Simulation summary

Ti$_{2}$CoNi in P4/mmm, No. 123; r2SCAN; ferromagnetic stabilization energy at fixed geometry: -27.9 meV per magnetic atom; change in ferromagnetic stabilization energy per 1% increase in volume: 0.35 meV per magnetic atom; ratio of local moment magnitudes in the ferromagnetic state to those in the antiferromagnetic state: 1.01; excess volume ΔV/V of the FM configuration over the antiparallel configuration: 0.06 %
Cs$_{2}$PaSe$_{3}$ in Cmcm, No. 63; r2SCAN; ferromagnetic stabilization energy at fixed geometry: -0.9 meV per magnetic atom; change in ferromagnetic stabilization energy per 1% increase in volume: -0.04 meV per magnetic atom; ratio of local moment magnitudes in the ferromagnetic state to those in the antiferromagnetic state: 1.00; excess volume ΔV/V of the FM configuration over the antiparallel configuration: -0.01 %